TM gives CaTi2O4-type magnesium aluminate (+1% uniaxial deformation along [001]) an energy relative to the unstrained cell of 0.895 meV/atom and a uniaxial stress, positive in tension of 3.598 GPa.
SevenNet-l3i5+D3(BJ) (machine-learned potential) predicts that HfLaNbO6 (space group P-31c, No. 163) ((0001) plane strained biaxially by +1%) has an energy relative to the unstrained cell of 2.387 meV/atom and a mean in-plane stress, positive in tension of 2.672 GPa.
PET-MAD-S 1.6+D3(BJ) (machine-learned potential) gives Ba3CaTe4 (space group Cmmm) (-2% biaxial strain in the (001) plane) an energy relative to the unstrained cell of 6.773 meV/atom and a mean in-plane stress, positive in tension of -1.408 GPa.
PET-OMat-S (machine-learned potential) gives AlFeNiTi (space group F-43m, No. 216) ((001) plane strained biaxially by +1.5%) an energy relative to the unstrained cell of 2.676 meV/atom and a mean in-plane stress, positive in tension of 2.533 GPa.
Stillinger-Weber (force field) predicts that CdHg5S4Te2 (space group P3m1, No. 156) (+2% uniaxial deformation along [11-20]) has an energy relative to the unstrained cell of 1.712 meV/atom and a uniaxial stress, positive in tension of 1.002 GPa.
PET-MAD-S 1.6 (machine-learned potential) predicts that F6RaRb (space group Pm-3, No. 200) (uniaxial ε_[001] = +2%, ε_⊥ = 0) has an energy relative to the unstrained cell of 0.681 meV/atom and a uniaxial stress, positive in tension of 0.743 GPa.
DFT (r2SCAN) gives ordered CaS0.5Se0.5 (space group P4/mmm, No. 123) ((001) biaxial strain, ε_∥ = +1.5%, ε_⊥ = 0) an energy relative to the unstrained cell of 4.556 meV/atom and a mean in-plane stress, positive in tension of 2.004 GPa.
DFT (PBEsol) gives silver(III) oxide (space group Fdd2, No. 43) ((100) plane strained biaxially by -1%) an energy relative to the unstrained cell of 1.289 meV/atom and a mean in-plane stress, positive in tension of -1.685 GPa.
MACE-MPA-0 (machine-learned potential) gives Sn3GeSi (space group R3m) (+3.6% shear strain between [1-100] and [0001]) an energy relative to the unstrained cell of 1.445 meV/atom and a shear stress of 0.429 GPa.
PET-OMAD-S+D3(BJ) (machine-learned potential) predicts that CuAu-ordered copper indium diselenide ((001) plane strained biaxially by -3%) has an energy relative to the unstrained cell of 7.393 meV/atom and a mean in-plane stress, positive in tension of -1.737 GPa.
optB88-vdW predicts that CaFHO (space group R3m, No. 160) ((0001) plane strained biaxially by +1.6%) has an energy relative to the unstrained cell of 2.672 meV/atom and a mean in-plane stress, positive in tension of 1.958 GPa.
PET-OMat-S (machine-learned potential) gives NbTi3Sb2P2 (space group P3m1) (+1.5% uniaxial strain along [0001]) an energy relative to the unstrained cell of 1.120 meV/atom and a uniaxial stress, positive in tension of 1.179 GPa.
DFT (r2SCAN) predicts that CsRb3K2As2 (space group P3m1) (-2% uniaxial strain along [0001]) has an energy relative to the unstrained cell of 1.299 meV/atom and a uniaxial stress, positive in tension of -0.519 GPa.
DFT (PBEsol) gives beta-tellurium trioxide (+0.8% uniaxial deformation along [0001]) an energy relative to the unstrained cell of 0.404 meV/atom and a uniaxial stress, positive in tension of 1.436 GPa.
DFT (PBEsol) gives F3Na3O3W (space group R3, No. 146) (uniaxial ε_[0001] = +2.4%, ε_⊥ = 0) an energy relative to the unstrained cell of 1.559 meV/atom and a uniaxial stress, positive in tension of 1.530 GPa.
r2SCAN+SOC gives C4HfMoSi2 (space group P3m1, No. 156) ((0001) plane strained biaxially by +1%) an energy relative to the unstrained cell of 3.112 meV/atom and a mean in-plane stress, positive in tension of 3.944 GPa.
PET-MAD-S 1.6+D3(BJ) (machine-learned potential) predicts that HfS6Ti2 (space group P-31m, No. 162) ((0001) plane strained biaxially by -1.5%) has an energy relative to the unstrained cell of 4.852 meV/atom and a mean in-plane stress, positive in tension of -2.628 GPa.
DFT (r2SCAN) gives AsMg4P2Rb (space group P4/mmm, No. 123) (+3.6% uniaxial deformation along [100]) an energy relative to the unstrained cell of 8.686 meV/atom and a uniaxial stress, positive in tension of 3.046 GPa.
PET-MAD-S 1.6 (machine-learned potential) gives Cl4SeTe3Zr2 (space group Cm, No. 8) ([100]–[010] shear strain: +1.5%) an energy relative to the unstrained cell of 0.593 meV/atom and a shear stress of 0.395 GPa.
DFT (r2SCAN) predicts that Al2NP (space group R3m) (-1.5% biaxial strain in the (0001) plane) has an energy relative to the unstrained cell of 5.804 meV/atom and a mean in-plane stress, positive in tension of -4.141 GPa.
SevenNet-0 (machine-learned potential) predicts that Ag2AuF6Na3 (space group C2/m, No. 12) ((001) plane strained biaxially by -1.6%) has an energy relative to the unstrained cell of 1.120 meV/atom and a mean in-plane stress, positive in tension of -0.708 GPa.
r2SCAN+D4 gives Cu2HgSSeSiTe2 (space group Cm, No. 8) ([001]–[010] shear strain: +2.4%) an energy relative to the unstrained cell of 1.169 meV/atom and a shear stress of 0.648 GPa.
hybrid DFT (HSE06) predicts that CdF6NaRb (space group P312, No. 149) ([11-20]–[0001] shear strain: +4.5%) (remark: doubtful: the cells may differ in a second way, such as a distortion that only some of them made, so their differences needn't come from the stated change) has an energy relative to the unstrained cell of -12.50 meV/atom and a shear stress of 0.268 GPa.
PET-OMat-S (machine-learned potential) predicts that ThSi2-type yttrium disilicide (space group I4_1/amd, No. 141) ((001) plane strained biaxially by +1%) has an energy relative to the unstrained cell of 0.953 meV/atom and a mean in-plane stress, positive in tension of 0.715 GPa.
Stillinger-Weber (force field) gives zinc-blende mercury telluride (-1.5% uniaxial deformation along [110]) an energy relative to the unstrained cell of 0.974 meV/atom and a uniaxial stress, positive in tension of -0.615 GPa.
DFT (r2SCAN) predicts that ordered Cd0.25Zn0.75WO4 (space group P2, No. 3) ((100) biaxial strain, ε_∥ = +2%, ε_⊥ = 0) has an energy relative to the unstrained cell of 7.905 meV/atom and a mean in-plane stress, positive in tension of 5.020 GPa.
DFT-LDA gives As2BiCd2SbSn2 (space group C2, No. 5) (+2.4% uniaxial deformation along [100]) an energy relative to the unstrained cell of 2.595 meV/atom and a uniaxial stress, positive in tension of 1.150 GPa.
r2SCAN+D3(BJ)-ATM predicts that zinc-blende aluminum phosphide ([110]–[001] shear strain: +4.5%) has an energy relative to the unstrained cell of 8.662 meV/atom and a shear stress of 3.030 GPa.
DFT (r2SCAN) gives Cu3S3SeV (space group R3m, No. 160) (+1.5% uniaxial deformation along [11-20]) an energy relative to the unstrained cell of 0.839 meV/atom and a uniaxial stress, positive in tension of 0.896 GPa.
DFT (PBEsol) predicts that AlAsB2P2 (space group I-4m2, No. 119) ((100) plane strained biaxially by +1.5%) has an energy relative to the unstrained cell of 6.172 meV/atom and a mean in-plane stress, positive in tension of 4.352 GPa.
DFT (r2SCAN) gives AlB4N5 (space group I-4) (+1.5% biaxial strain in the (001) plane) an energy relative to the unstrained cell of 5.987 meV/atom and a mean in-plane stress, positive in tension of 9.826 GPa.
PET-OMat-S (machine-learned potential) gives bismuth oxyselenide (space group I4/mmm, No. 139) (-1% uniaxial deformation along [100]) an energy relative to the unstrained cell of 0.757 meV/atom and a uniaxial stress, positive in tension of -1.174 GPa.